Relaxed structures from a DFT study of interstitial Cu at the In core of the Lomer edge dislocation in InP (F-43m)

They can include metastable forms and reference structures, such as a clean host or a free molecule. Learned potentials proposed many of the starting structures, and made any amorphous part.

The defect in the dipole's cell (CuIn280P280, charge +3), relaxed in r2SCAN:
561
Lattice="20.6708 -20.9767 -2.0937 20.6722 20.9767 2.0832 0 0 16.707" pbc="T T T"
In 20.698 -18.761 -0.006
P 22.857 -17.256 -0.008
P 18.726 -17.21 -0.005
In 21.265 -12.774 -0.005
In 25.399 -12.797 -0.005
In 17.215 -12.659 -0.004
In 13.138 -12.466 -0.003
P 23.347 -11.263 -0.005
P 27.553 -11.342 -0.007
P 19.282 -11.205 -0.004
P 11.023 -11.117 -0.002
P 15.236 -11.112 -0.003
In 8.946 -6.954 -0.002
In 13.116 -6.945 -0.003
In 17.208 -6.845 -0.004
In 21.214 -6.748 -0.005
In 25.364 -6.736 -0.006
In 29.585 -6.648 -0.007
In 33.802 -6.648 -0.008
P 11.027 -5.569 -0.002
P 6.979 -5.372 -0.002
P 15.12 -5.447 -0.003
P 19.134 -5.234 -0.004
P 23.242 -5.227 -0.005
P 27.417 -5.175 -0.007
P 35.971 -5.176 -0.009
P 31.694 -5.06 -0.008
Cu 8.517 -3.469 -0.002
In 12.48 -1.264 -0.002
In 9.757 -1.044 -0.002
In 5.724 -0.853 -0.001
In 1.557 -0.764 0
In 16.352 -0.839 -0.004
In 20.493 -0.768 -0.005
In 24.694 -0.738 -0.006
In 28.971 -0.651 -0.007
In 34.416 -0.65 -0.008
In 38.694 -0.737 -0.009
P 20.221 -20.203 2.084
In 23.122 -15.777 2.08
In 19.003 -15.747 2.083
P 25.28 -14.309 2.085
P 21.109 -14.249 2.083
P 17.118 -14.087 2.085
In 19.305 -9.763 2.085
In 23.37 -9.761 2.083
In 27.551 -9.79 2.082
In 11.028 -9.718 2.081
In 15.232 -9.716 2.083
P 8.918 -8.354 2.079
P 13.128 -8.347 2.08
P 17.274 -8.262 2.084
P 25.453 -8.255 2.082
P 21.317 -8.223 2.084
P 29.622 -8.202 2.081
In 11.038 -4.168 2.093
In 15.02 -4.032 2.08
In 18.919 -3.773 2.082
In 23.027 -3.743 2.083
In 27.267 -3.664 2.082
In 36.117 -3.664 2.08
In 31.692 -3.51 2.081
P 9.073 -2.606 2.068
P 12.979 -2.619 2.086
P 5.221 -2.267 2.098
P 16.802 -2.281 2.081
P 20.889 -2.221 2.083
P 25.05 -2.208 2.083
P 38.333 -2.206 2.079
P 29.365 -2.117 2.082
P 34.02 -2.117 2.08
In 13.537 2.033 2.073
In 8.503 2.063 2.078
In 4.205 2.192 2.082
In 17.838 2.192 2.081
In 22.015 2.213 2.082
In 26.105 2.245 2.082
In 37.281 2.247 2.079
In 29.916 2.753 2.081
In 33.469 2.753 2.081
P 11.02 3.224 2.083
P 6.451 3.63 2.087
P 15.583 3.618 2.084
P 19.858 3.722 2.084
P 23.988 3.764 2.083
P 27.809 4.067 2.082
P 35.575 4.067 2.08
P 31.693 4.467 2.081
In 8.944 8.029 2.085
In 13.099 8.027 2.084
In 17.316 8.176 2.085
In 21.452 8.203 2.083
In 25.501 8.314 2.082
In 29.582 8.51 2.081
P 11.023 9.616 2.086
P 15.162 9.633 2.085
P 19.368 9.712 2.085
P 23.437 9.774 2.083
P 27.48 9.861 2.082
In 17.354 14.239 2.085
In 21.505 14.228 2.083
In 25.527 14.176 2.082
P 19.478 15.75 2.084
P 23.585 15.758 2.083
In 6.976 -4.023 2.218
In 12.413 -1.189 4.104
In 9.679 -1.12 4.117
In 20.699 -18.759 4.171
P 18.726 -17.209 4.172
P 22.857 -17.25 4.171
In 21.264 -12.774 4.171
In 25.399 -12.797 4.172
In 17.214 -12.659 4.173
In 13.135 -12.464 4.172
P 23.348 -11.263 4.172
P 27.554 -11.343 4.17
P 19.282 -11.204 4.174
P 11.022 -11.11 4.171
P 15.235 -11.112 4.171
In 8.96 -6.981 4.173
In 13.115 -6.96 4.17
In 17.209 -6.849 4.174
In 21.213 -6.748 4.172
In 25.363 -6.737 4.171
In 29.584 -6.647 4.17
In 33.801 -6.648 4.169
P 11.026 -5.589 4.162
P 6.936 -5.5 4.221
P 15.115 -5.453 4.164
P 19.131 -5.233 4.171
P 23.24 -5.227 4.171
P 27.416 -5.175 4.17
P 35.969 -5.175 4.168
P 31.693 -5.059 4.169
In 1.547 -0.762 4.177
In 5.686 -0.827 4.179
In 16.348 -0.842 4.161
In 20.49 -0.767 4.169
In 24.692 -0.738 4.171
In 28.97 -0.651 4.17
In 34.415 -0.651 4.168
In 38.691 -0.737 4.167
P 7.909 0.635 4.156
P 14.123 0.627 4.162
P 18.299 0.745 4.17
P 3.735 0.754 4.177
P 22.489 0.77 4.171
P 26.702 0.826 4.171
P 36.683 0.828 4.167
P 30.576 1.374 4.169
P 32.808 1.373 4.169
In 11.021 4.841 4.161
In 6.657 5.123 4.177
In 15.385 5.115 4.172
In 19.593 5.199 4.17
In 23.711 5.227 4.171
In 27.695 5.497 4.17
In 35.693 5.497 4.169
In 31.694 5.816 4.169
P 8.919 6.457 4.174
P 13.124 6.455 4.173
P 17.432 6.664 4.174
P 21.607 6.729 4.171
P 25.596 6.887 4.17
P 29.588 7.126 4.17
P 33.799 7.126 4.169
In 11.022 11.18 4.174
In 15.165 11.184 4.173
In 19.348 11.213 4.173
In 23.422 11.225 4.163
In 27.487 11.257 4.168
P 17.265 12.72 4.173
P 25.459 12.734 4.157
P 13.095 12.774 4.174
P 21.403 12.755 4.171
In 19.682 17.234 4.173
In 23.779 17.209 4.178
P 21.817 18.763 4.172
In 15.026 -4.049 6.246
P 9.111 -2.636 6.151
P 12.927 -2.65 6.167
In 8.531 2.041 6.226
In 13.511 2.038 6.223
In 17.83 2.198 6.248
P 20.22 -20.201 6.26
In 23.123 -15.774 6.26
In 19.003 -15.746 6.26
P 25.284 -14.312 6.259
P 21.108 -14.248 6.26
P 17.117 -14.087 6.261
In 19.303 -9.762 6.263
In 23.368 -9.761 6.26
In 27.55 -9.79 6.259
In 11.029 -9.727 6.266
In 15.233 -9.72 6.261
P 8.919 -8.365 6.263
P 13.128 -8.352 6.258
P 17.271 -8.259 6.265
P 25.451 -8.255 6.259
P 21.315 -8.223 6.26
P 29.621 -8.202 6.258
In 11.014 -4.249 6.272
In 7.021 -4.041 6.267
In 18.916 -3.776 6.258
In 23.025 -3.744 6.259
In 27.265 -3.663 6.258
In 36.118 -3.664 6.257
In 31.692 -3.51 6.257
P 5.25 -2.28 6.261
P 16.789 -2.28 6.255
P 20.883 -2.221 6.258
P 25.047 -2.207 6.259
P 38.336 -2.207 6.256
P 29.364 -2.117 6.258
P 34.02 -2.117 6.257
In 4.209 2.206 6.255
In 22.013 2.214 6.258
In 26.103 2.245 6.259
In 37.282 2.247 6.255
In 29.916 2.754 6.257
In 33.468 2.753 6.257
P 11.019 3.233 6.254
P 6.474 3.613 6.266
P 15.568 3.611 6.264
P 19.854 3.723 6.259
P 23.986 3.765 6.26
P 27.808 4.066 6.258
P 35.575 4.066 6.257
P 31.692 4.467 6.258
In 8.946 8.029 6.262
In 13.097 8.026 6.261
In 17.315 8.176 6.261
In 21.454 8.205 6.257
In 25.499 8.316 6.257
In 29.582 8.513 6.257
P 11.022 9.616 6.263
P 15.161 9.632 6.262
P 19.367 9.712 6.261
P 23.437 9.78 6.253
P 27.479 9.863 6.255
In 25.49 14.114 6.268
In 17.349 14.238 6.262
In 21.497 14.227 6.262
P 19.473 15.75 6.261
P 23.582 15.743 6.261
In 20.698 -18.759 8.35
P 18.726 -17.209 8.349
P 22.857 -17.249 8.348
In 21.265 -12.775 8.349
In 25.399 -12.798 8.346
P 23.348 -11.264 8.347
P 27.553 -11.343 8.347
P 19.283 -11.206 8.35
In 17.2 -6.84 8.35
In 21.21 -6.748 8.348
In 25.361 -6.736 8.347
In 29.583 -6.647 8.346
In 33.801 -6.648 8.345
P 19.127 -5.231 8.349
P 23.237 -5.227 8.348
P 27.415 -5.174 8.347
P 35.969 -5.175 8.345
P 31.692 -5.059 8.346
In 20.504 -0.773 8.349
In 24.694 -0.738 8.348
In 28.97 -0.65 8.347
In 34.414 -0.65 8.345
In 38.689 -0.737 8.344
P 18.323 0.772 8.35
P 22.492 0.774 8.349
P 26.702 0.828 8.348
P 36.683 0.829 8.344
P 30.575 1.375 8.346
P 32.808 1.374 8.346
In 19.59 5.198 8.347
In 23.709 5.228 8.348
In 27.694 5.498 8.345
In 35.692 5.497 8.344
In 31.693 5.817 8.345
P 17.429 6.663 8.349
P 21.604 6.728 8.345
P 25.595 6.889 8.346
P 29.587 7.127 8.345
P 33.799 7.126 8.343
In 19.342 11.212 8.35
In 27.482 11.251 8.345
P 21.397 12.751 8.349
In 19.686 17.233 8.349
In 23.794 17.202 8.349
P 21.829 18.756 8.347
In 17.215 -12.66 8.35
In 13.14 -12.47 8.351
P 11.025 -11.121 8.351
P 15.235 -11.113 8.35
In 8.924 -6.98 8.352
In 13.125 -6.972 8.351
P 11.019 -5.617 8.351
P 6.941 -5.446 8.352
P 15.103 -5.436 8.351
In 9.081 -1.527 8.351
In 12.963 -1.518 8.351
In 1.537 -0.77 8.353
In 5.629 -0.832 8.352
In 16.417 -0.839 8.35
P 7.943 0.657 8.352
P 14.103 0.661 8.351
P 3.719 0.773 8.353
In 11.02 4.837 8.351
In 6.663 5.12 8.352
In 15.381 5.116 8.35
P 8.922 6.456 8.352
P 13.121 6.454 8.351
In 11.021 11.18 8.351
In 15.162 11.184 8.35
In 23.406 11.208 8.351
P 17.261 12.72 8.35
P 25.44 12.707 8.356
P 13.093 12.774 8.351
P 20.221 -20.203 10.437
In 23.122 -15.778 10.44
In 19.003 -15.747 10.438
P 25.28 -14.309 10.433
P 21.109 -14.25 10.438
P 17.117 -14.087 10.439
In 19.303 -9.761 10.436
In 23.369 -9.761 10.435
In 27.55 -9.79 10.435
In 11.029 -9.727 10.436
In 15.233 -9.72 10.44
P 8.919 -8.365 10.44
P 13.128 -8.352 10.443
P 17.271 -8.259 10.435
P 25.451 -8.255 10.435
P 21.315 -8.223 10.436
P 29.621 -8.202 10.435
In 11.014 -4.249 10.431
In 7.021 -4.041 10.436
In 18.916 -3.776 10.44
In 23.025 -3.744 10.437
In 27.265 -3.664 10.435
In 36.118 -3.664 10.433
In 31.692 -3.51 10.434
P 5.25 -2.28 10.444
P 16.789 -2.28 10.445
P 20.883 -2.221 10.44
P 25.047 -2.208 10.436
P 38.336 -2.207 10.432
P 29.364 -2.117 10.435
P 34.02 -2.117 10.434
In 22.013 2.215 10.439
In 26.103 2.247 10.436
In 37.281 2.248 10.433
In 29.915 2.755 10.435
In 33.468 2.754 10.434
P 11.02 3.233 10.448
P 6.474 3.613 10.438
P 15.568 3.611 10.436
P 19.855 3.726 10.439
P 23.986 3.766 10.437
P 27.808 4.069 10.435
P 35.575 4.067 10.434
P 31.692 4.468 10.434
In 8.945 8.029 10.441
In 13.096 8.026 10.441
In 17.312 8.175 10.438
In 21.445 8.195 10.437
In 25.499 8.314 10.436
In 29.581 8.509 10.435
P 11.021 9.616 10.44
P 15.159 9.632 10.438
P 19.364 9.71 10.437
P 23.428 9.764 10.436
P 27.479 9.86 10.435
In 25.51 14.135 10.436
In 17.35 14.238 10.438
In 21.5 14.226 10.437
P 19.475 15.749 10.437
P 23.584 15.744 10.436
In 15.025 -4.049 10.455
P 12.926 -2.649 10.535
In 8.531 2.041 10.478
In 13.511 2.038 10.478
In 4.209 2.206 10.451
In 17.832 2.2 10.45
P 9.111 -2.636 10.551
In 20.698 -18.761 12.526
P 22.857 -17.256 12.527
P 18.725 -17.21 12.526
In 21.263 -12.774 12.525
In 25.398 -12.797 12.522
In 17.214 -12.659 12.527
In 13.135 -12.464 12.529
P 23.347 -11.263 12.523
P 27.552 -11.342 12.523
P 19.281 -11.204 12.525
P 11.022 -11.11 12.531
P 15.234 -11.112 12.529
In 8.959 -6.981 12.53
In 13.115 -6.96 12.532
In 17.209 -6.849 12.526
In 21.214 -6.749 12.526
In 25.363 -6.737 12.524
In 29.583 -6.648 12.523
In 33.801 -6.648 12.522
P 11.026 -5.589 12.54
P 6.936 -5.5 12.483
P 15.114 -5.453 12.537
P 19.131 -5.234 12.528
P 23.24 -5.227 12.525
P 27.416 -5.175 12.524
P 35.969 -5.175 12.522
P 31.693 -5.059 12.523
In 1.547 -0.762 12.53
In 5.686 -0.827 12.526
In 16.348 -0.841 12.538
In 20.49 -0.767 12.529
In 24.692 -0.737 12.525
In 28.97 -0.65 12.523
In 34.415 -0.65 12.522
In 38.691 -0.737 12.521
P 7.909 0.635 12.547
P 14.123 0.627 12.539
P 18.299 0.746 12.528
P 3.735 0.754 12.529
P 22.489 0.771 12.525
P 26.702 0.827 12.524
P 36.683 0.828 12.521
P 30.575 1.375 12.522
P 32.808 1.373 12.522
In 11.021 4.841 12.542
In 6.657 5.122 12.527
In 15.385 5.115 12.528
In 19.593 5.199 12.529
In 23.71 5.228 12.526
In 27.694 5.498 12.524
In 35.692 5.497 12.523
In 31.693 5.817 12.523
P 8.919 6.457 12.53
P 13.124 6.455 12.529
P 17.431 6.664 12.526
P 21.607 6.729 12.529
P 25.596 6.889 12.525
P 29.587 7.127 12.525
P 33.799 7.126 12.524
In 11.021 11.18 12.529
In 15.162 11.184 12.527
In 19.343 11.212 12.525
In 23.406 11.208 12.521
In 27.482 11.251 12.525
P 17.262 12.72 12.526
P 25.44 12.707 12.515
P 13.093 12.774 12.527
P 21.397 12.751 12.524
In 19.686 17.232 12.526
In 23.794 17.202 12.524
P 21.829 18.756 12.527
In 12.413 -1.188 12.599
In 9.678 -1.121 12.586
In 6.976 -4.023 14.485
P 20.227 -20.206 14.614
In 23.121 -15.777 14.613
In 19.003 -15.747 14.614
P 25.276 -14.304 14.612
P 21.107 -14.248 14.613
P 17.117 -14.087 14.615
In 19.305 -9.762 14.614
In 23.37 -9.762 14.613
In 27.551 -9.79 14.612
In 11.028 -9.718 14.621
In 15.232 -9.716 14.617
P 8.918 -8.354 14.624
P 13.128 -8.347 14.621
P 17.274 -8.261 14.615
P 25.452 -8.255 14.612
P 21.317 -8.224 14.614
P 29.622 -8.202 14.612
In 11.038 -4.169 14.609
In 15.021 -4.031 14.621
In 18.92 -3.773 14.616
In 23.027 -3.743 14.614
In 27.267 -3.664 14.612
In 36.117 -3.664 14.61
In 31.692 -3.51 14.611
P 9.073 -2.606 14.635
P 12.979 -2.619 14.617
P 5.221 -2.267 14.607
P 16.803 -2.281 14.618
P 20.889 -2.221 14.614
P 25.05 -2.207 14.613
P 38.333 -2.206 14.609
P 29.365 -2.117 14.612
P 34.02 -2.117 14.61
In 13.537 2.034 14.628
In 8.503 2.063 14.626
In 4.206 2.192 14.625
In 17.838 2.192 14.618
In 22.015 2.213 14.615
In 26.104 2.245 14.613
In 37.282 2.246 14.609
In 29.916 2.754 14.612
In 33.468 2.752 14.611
P 11.02 3.224 14.619
P 6.451 3.629 14.618
P 15.583 3.618 14.617
P 19.858 3.722 14.615
P 23.987 3.764 14.614
P 27.809 4.066 14.612
P 35.575 4.066 14.611
P 31.693 4.467 14.611
In 8.944 8.029 14.618
In 13.099 8.027 14.618
In 17.316 8.176 14.615
In 21.455 8.206 14.617
In 25.499 8.316 14.614
In 29.582 8.513 14.613
P 11.022 9.616 14.617
P 15.162 9.633 14.616
P 19.368 9.712 14.615
P 23.437 9.78 14.619
P 27.479 9.863 14.616
In 25.49 14.114 14.604
In 17.35 14.238 14.615
In 21.497 14.227 14.612
P 19.473 15.75 14.614
P 23.582 15.743 14.612
P 7.92 0.646 16.705
P 14.125 0.622 16.704
P 3.761 0.729 16.707
P 18.306 0.746 16.703
P 22.491 0.77 16.702
P 26.703 0.826 16.701
P 36.685 0.827 16.698
P 30.577 1.374 16.7
P 32.809 1.373 16.699
In 11.02 4.834 16.705
In 6.652 5.129 16.706
In 15.389 5.119 16.704
In 19.593 5.198 16.703
In 23.711 5.226 16.702
In 27.695 5.496 16.7
In 35.692 5.497 16.699
In 31.694 5.816 16.7
P 8.919 6.457 16.705
P 13.124 6.454 16.704
P 17.435 6.667 16.704
P 21.608 6.728 16.703
P 25.596 6.887 16.701
P 29.588 7.126 16.7
P 33.799 7.126 16.699
In 11.022 11.18 16.705
In 15.165 11.185 16.704
In 19.347 11.213 16.703
In 23.422 11.226 16.709
In 27.487 11.257 16.703
P 17.265 12.72 16.704
P 25.459 12.734 16.714
P 13.095 12.774 16.704
P 21.403 12.754 16.703
In 19.682 17.234 16.702
In 23.779 17.209 16.695
P 21.817 18.763 16.701
